{"formula": "PbAt2", "case": "sheet, two layers, turned 180°, At over At", "xc": "DFT-LDA", "conduction band minimum below the vacuum level [eV]": 4.23}